Calculated properties

We ran r²SCAN+rVV10 on a short-circuited thin-film capacitor of (001)-oriented P4mm BaTiO$_3$ contacted by the SrO planes of two SrRuO$_3$(001) electrodes (17 cation planes thick, ending in TiO2, cubic perovskite SrRuO3 strained to fit the film, abrupt single-domain model, with Hf in place of all the outermost cations at its top interface, polarized toward the top interface, at the interface that the polarization points away from) (remark: not checked against measurements) and found that its N$_{contacts}$/A for Ti(film)–O(electrode) is 6.4 per nm², its shortest contact distance between film Ti and electrode O atoms is 1.99 angstrom, its mean interfacial bond length between film Ti and electrode O is 1.99 angstrom, its N$_{contacts}$/A for O(film)–Sr(electrode) is 25.4 per nm², its shortest contact distance between film O and electrode Sr atoms is 2.69 angstrom and its mean interfacial bond length between film O and electrode Sr is 2.69 angstrom.

When a short-circuited thin-film capacitor of (001)-oriented P4mm BaTiO$_3$ contacted by the SrO planes of two SrIrO$_3$(001) electrodes (17 cation planes thick, ending in TiO2, cubic perovskite SrIrO3 strained to fit the film, abrupt single-domain model, at the interface that the polarization points toward) is calculated with r²SCAN+rVV10 (remark: not checked against measurements), the N$_{contacts}$/A for Ti(film)–O(electrode) is 6.4 per nm², the shortest contact distance between film Ti and electrode O atoms is 1.83 angstrom, the mean interfacial bond length between film Ti and electrode O is 1.83 angstrom, the N$_{contacts}$/A for O(film)–Sr(electrode) is 25.4 per nm², the shortest contact distance between film O and electrode Sr atoms is 2.81 angstrom and the mean interfacial bond length between film O and electrode Sr is 2.81 angstrom.